Computed values

crystal  space group  system  functional  remark  formation energy [eV/atom]
Ta6FeRu  Amm2  1 + 1 superlattice  optB86b-vdW  doubtful: it includes the strain energy of another functional's geometry  -0.12
GaAlO₂  R3̄m  -  mBEEF  doubtful: it includes the strain energy of another functional's geometry  -2.41